Simulation summary

Crystal & Case & Functional & Remark & Result \\
\hline
reaction HfCl4* + Si* → HfCl3* + SiCl* on Si-terminated HfSi(210) (axes b < c < a) & - & harmonic transition-state theory on RPBE//rev-vdW-DF2 & the barrier may be too low, as DFT didn't follow the whole path & log10 of the site-normalized forward rate constant in s⁻¹ at unit coverages, 200 °C -3.7; log10 of the site-normalized forward rate constant in s⁻¹ at unit coverages, 300 °C -0.9; log10 of the site-normalized forward rate constant in s⁻¹ at unit coverages, 400 °C 1.1; log10 kb (s⁻¹ per site, unit coverages) at 300 °C 1.6 \\
CHNH₂* dissociation into CNH₂* + H* on ScSi(010) (Sc/Si termination, c < a < b setting) & - & harmonic transition-state theory on optB88-vdW//rev-vdW-DF2 & the same calculation in rev-vdW-DF2 missed its lab check on barriers; the program warned about an electronic state & 200 °C forward rate constant, log10(k/s⁻¹) 4.5; 300 °C forward rate constant, log10(k/s⁻¹) 6.0; 400 °C forward rate constant, log10(k/s⁻¹) 7.0; log10 kb (s⁻¹ per site, unit coverages) at 300 °C 4.6 \\
reaction CH₃C(O)O* + O* → CH₂C(O)O* + OH* on the Mo(321) surface & - & harmonic transition-state theory on optB88-vdW//rev-vdW-DF2 & the same calculation in rev-vdW-DF2 missed its lab check on barriers & log10 of the site-normalized forward rate constant in s⁻¹ at unit coverages, 200 °C -0.6; log10 of the site-normalized forward rate constant in s⁻¹ at unit coverages, 300 °C 1.5; log10 of the site-normalized forward rate constant in s⁻¹ at unit coverages, 400 °C 2.9; log10 kb (s⁻¹ per site, unit coverages) at 300 °C 7.7 \\
RuCl₄* + H* → RuCl₃* + HCl* on Al-terminated RuAl(100) & - & harmonic transition-state theory on r2SCAN+rVV10//rev-vdW-DF2 & the same calculation in rev-vdW-DF2 missed its lab check on barriers; only an estimate, as no saddle converged & log10 of the site-normalized forward rate constant in s⁻¹ at unit coverages, 200 °C -14.6; log10 of the site-normalized forward rate constant in s⁻¹ at unit coverages, 300 °C -9.4; log10 of the site-normalized forward rate constant in s⁻¹ at unit coverages, 400 °C -5.7 \\
the reaction HCOO* → HCO* + O* on Cu(111) & - & harmonic transition-state theory on optB88-vdW//rev-vdW-DF2 & the same calculation in rev-vdW-DF2 missed its lab check on barriers & 200 °C forward rate constant, log10(k/s⁻¹) -8.2; 300 °C forward rate constant, log10(k/s⁻¹) -4.6; 400 °C forward rate constant, log10(k/s⁻¹) -2.1; log10 kb (s⁻¹ per site, unit coverages) at 300 °C 10.6 \\
elementary step SiH₃Cl* + * → SiH₃* + Cl* on C54-TiSi₂(111) with Si termination & - & harmonic transition-state theory on RPBE//rev-vdW-DF2 & a pose with a barely broken bond is lower; the reactant is unbound in this method, so this means little & 200 °C forward rate constant, log10(k/s⁻¹) 6.1; 300 °C forward rate constant, log10(k/s⁻¹) 6.9; 400 °C forward rate constant, log10(k/s⁻¹) 7.5 \\
reaction Ru(dmbd)(CO)3* → Ru(CO)3* + dmbd* on Ru(0001) precovered with 10.1 H per nm² & 1.59 nm² cell, dmbd: 2,3-dimethylbutadiene & harmonic transition-state theory on rev-vdW-DF2 & this method missed its lab check on clean surfaces' barriers; the search may have missed a lower arrangement of the layer; a lower path may have been missed; only an estimate, as no saddle converged; may be too fast, as any rise to the separated fragments isn't counted & 200 °C forward rate constant, log10(k/s⁻¹) 4.3; 300 °C forward rate constant, log10(k/s⁻¹) 6.1; 400 °C forward rate constant, log10(k/s⁻¹) 7.4; log10 of the reactive sticking coefficient at 300 °C, neglecting site blocking by the layer 0.0 \\
the reaction cyclo[C(C)CCHCHCH]* → cyclo[CCCHCHCH]* + C* on Al/Ni-terminated NiAl(110) & - & harmonic transition-state theory on optB88-vdW//rev-vdW-DF2 & the same calculation in rev-vdW-DF2 missed its lab check on barriers & 200 °C forward rate constant, log10(k/s⁻¹) 3.7; 300 °C forward rate constant, log10(k/s⁻¹) 5.4; 400 °C forward rate constant, log10(k/s⁻¹) 6.5; log10 kb (s⁻¹ per site, unit coverages) at 300 °C 6.1 \\
bond scission in CH₂CCHCCH* to give CH₂CCHC* and CH* on NiSi(010) with a mixed Ni–Si termination (axis convention b < a < c) & - & harmonic transition-state theory on optB88-vdW//rev-vdW-DF2 & the same calculation in rev-vdW-DF2 missed its lab check on barriers & 200 °C forward rate constant, log10(k/s⁻¹) -3.1; 300 °C forward rate constant, log10(k/s⁻¹) -0.2; 400 °C forward rate constant, log10(k/s⁻¹) 1.9; log10 kb (s⁻¹ per site, unit coverages) at 300 °C 0.0; log10 of the probability of reaction per surface impingement from the gas at 300 °C 0.0 \\
surface reaction CNH* → CN* + H* on the Si-terminated PtSi(011) surface (axes b < a < c) & - & harmonic transition-state theory on RPBE//rev-vdW-DF2 & the saddle is mainly another motion than the bond's breaking & 200 °C forward rate constant, log10(k/s⁻¹) 9.5; 300 °C forward rate constant, log10(k/s⁻¹) 10.0; 400 °C forward rate constant, log10(k/s⁻¹) 10.3; log10 kb (s⁻¹ per site, unit coverages) at 300 °C -0.4 \\
reaction SiH2SiH2* → 2 SiH2* on Si-terminated hexagonal MoSi2(10-11) & - & harmonic transition-state theory on rev-vdW-DF2 & this method missed its lab check on barriers; the saddle has no imaginary mode on a rigid slab & 200 °C forward rate constant, log10(k/s⁻¹) 7.5; 300 °C forward rate constant, log10(k/s⁻¹) 8.5; 400 °C forward rate constant, log10(k/s⁻¹) 9.2; log10 kb (s⁻¹ per site, unit coverages) at 300 °C 5.0 \\
decomposition of surface-bound CH₂CCHCH to surface-bound CH₂CCHC and hydrogen adatom on Ir(111) & - & harmonic transition-state theory on RPBE//rev-vdW-DF2 & - & 200 °C forward rate constant, log10(k/s⁻¹) 8.6; 300 °C forward rate constant, log10(k/s⁻¹) 9.3; 400 °C forward rate constant, log10(k/s⁻¹) 9.9; log10 kb (s⁻¹ per site, unit coverages) at 300 °C 8.8 \\
surface reaction Al(C₂H₅)₂Br* → Al(C₂H₅)₂* + Br* on the Al-terminated γ-TiAl(110) surface & - & harmonic transition-state theory on optB88-vdW//rev-vdW-DF2 & the same calculation in rev-vdW-DF2 missed its lab check on barriers; a reactant or product has no intact minimum; further bonds break past the saddle & 200 °C forward rate constant, log10(k/s⁻¹) 11.3; 300 °C forward rate constant, log10(k/s⁻¹) 11.5; 400 °C forward rate constant, log10(k/s⁻¹) 11.7; log10 of the probability of reaction per surface impingement from the gas at 300 °C 0.0 \\
reaction Rh(Me-amd)(CO)2* + H* → Rh(CO)2* + HMe-amd* on Rh(111) & HMe-amd: N,N'-dimethylacetamidine, Me-amd: N,N'-dimethylacetamidinate & harmonic transition-state theory on optB88-vdW//rev-vdW-DF2 & the same calculation in rev-vdW-DF2 missed its lab check on barriers; DFT didn't follow the whole path & log10 of the site-normalized forward rate constant in s⁻¹ at unit coverages, 200 °C 4.7; log10 of the site-normalized forward rate constant in s⁻¹ at unit coverages, 300 °C 6.3; log10 of the site-normalized forward rate constant in s⁻¹ at unit coverages, 400 °C 7.3; log10 kb (s⁻¹ per site, unit coverages) at 300 °C 8.8 \\
CH₂C(CH₂)NCCH₂* → CH₂C(CH₂)N* + CH₂C* on Al-terminated θ-CuAl₂(001) & - & harmonic transition-state theory on optB88-vdW//rev-vdW-DF2 & the same calculation in rev-vdW-DF2 missed its lab check on barriers; the surface itself rearranges & 200 °C forward rate constant, log10(k/s⁻¹) 2.2; 300 °C forward rate constant, log10(k/s⁻¹) 4.0; 400 °C forward rate constant, log10(k/s⁻¹) 5.4; log10 kb (s⁻¹ per site, unit coverages) at 300 °C -2.6 \\
Ti(NH₂)* → Ti* + NH₂* on the N/Ti-terminated (100) surface of TiN & - & harmonic transition-state theory on optB88-vdW//rev-vdW-DF2 & the same calculation in rev-vdW-DF2 missed its lab check on barriers & 200 °C forward rate constant, log10(k/s⁻¹) -3.8; 300 °C forward rate constant, log10(k/s⁻¹) -1.0; 400 °C forward rate constant, log10(k/s⁻¹) 1.0; log10 kb (s⁻¹ per site, unit coverages) at 300 °C 10.5 \\
SiH₃SiH₂SiH₂* → SiH₂SiH₂* + SiH₃* on Si-terminated TaSi₂(101̄2) & - & harmonic transition-state theory on RPBE//rev-vdW-DF2 & - & 200 °C forward rate constant, log10(k/s⁻¹) 9.7; 300 °C forward rate constant, log10(k/s⁻¹) 10.3; 400 °C forward rate constant, log10(k/s⁻¹) 10.6 \\
surface decomposition of CH₂NH* to CHNH* + H* on the Si termination of Mo₃Si(110) & - & harmonic transition-state theory on optB88-vdW//rev-vdW-DF2 & the same calculation in rev-vdW-DF2 missed its lab check on barriers & 200 °C forward rate constant, log10(k/s⁻¹) 5.7; 300 °C forward rate constant, log10(k/s⁻¹) 7.0; 400 °C forward rate constant, log10(k/s⁻¹) 8.0; log10 kb (s⁻¹ per site, unit coverages) at 300 °C 10.7; log10 of the probability of reaction per surface impingement from the gas at 300 °C 0.0 \\
step SiCH₃(ad) + H(ad) → CH₄(ad) + Si(ad) on the Si termination of IrSi(011) in the b < a < c cell setting & - & harmonic transition-state theory on optB88-vdW//rev-vdW-DF2 & the same calculation in rev-vdW-DF2 missed its lab check on barriers & log10 of the site-normalized forward rate constant in s⁻¹ at unit coverages, 200 °C -6.4; log10 of the site-normalized forward rate constant in s⁻¹ at unit coverages, 300 °C -3.0; log10 of the site-normalized forward rate constant in s⁻¹ at unit coverages, 400 °C -0.7; log10 kb (s⁻¹ per site, unit coverages) at 300 °C -2.8 \\
surface decomposition of SiH₃N(CH₃)₂* to SiH₂N(CH₃)₂* + H* on the Si termination of NiSi₂(111) & - & harmonic transition-state theory on r2SCAN+rVV10//rev-vdW-DF2 & the same calculation in rev-vdW-DF2 missed its lab check on barriers & 200 °C forward rate constant, log10(k/s⁻¹) 9.2; 300 °C forward rate constant, log10(k/s⁻¹) 9.7; 400 °C forward rate constant, log10(k/s⁻¹) 10.0; log10 kb (s⁻¹ per site, unit coverages) at 300 °C 4.9; log10 of the probability of reaction per surface impingement from the gas at 300 °C -0.2 \\
reaction Ti(C6H6)* → Ti* + C6H6* on Si-terminated TiSi(210) (axes b < c < a) & - & harmonic transition-state theory on RPBE//rev-vdW-DF2 & no saddle was found on the path & 200 °C forward rate constant, log10(k/s⁻¹) -1.8; 300 °C forward rate constant, log10(k/s⁻¹) 1.2; 400 °C forward rate constant, log10(k/s⁻¹) 3.3; log10 kb (s⁻¹ per site, unit coverages) at 300 °C 13.0 \\
reaction AlH(iPr-amd)* → AlH* + iPr-amd* on Co(0001) & iPr-amd: N,N'-diisopropylacetamidinate & harmonic transition-state theory on rev-vdW-DF2 & this method missed its lab check on barriers & 200 °C forward rate constant, log10(k/s⁻¹) 7.9; 300 °C forward rate constant, log10(k/s⁻¹) 8.8; 400 °C forward rate constant, log10(k/s⁻¹) 9.4; log10 kb (s⁻¹ per site, unit coverages) at 300 °C 7.1 \\
WCl₅* + H* → WCl₄* + HCl* on Si-terminated tetragonal WSi₂(112) & - & harmonic transition-state theory on r2SCAN+rVV10//rev-vdW-DF2 & the same calculation in rev-vdW-DF2 missed its lab check on barriers; close to its periodic image, so may depend on the cell's size; only an estimate, as no saddle converged; a reactant or product has no intact minimum & log10 of the site-normalized forward rate constant in s⁻¹ at unit coverages, 200 °C -12.0; log10 of the site-normalized forward rate constant in s⁻¹ at unit coverages, 300 °C -7.5; log10 of the site-normalized forward rate constant in s⁻¹ at unit coverages, 400 °C -4.3 \\
opening of the adsorbed cyclo[CCCHCHCH] ring into CHCHCHCC* on Al-terminated Al₃Ta(110) & - & harmonic transition-state theory on optB88-vdW//rev-vdW-DF2 & the same calculation in rev-vdW-DF2 missed its lab check on barriers & 200 °C forward rate constant, log10(k/s⁻¹) -1.1; 300 °C forward rate constant, log10(k/s⁻¹) 1.4; 400 °C forward rate constant, log10(k/s⁻¹) 3.2; log10(k_rev/s⁻¹) at 300 °C 1.6 \\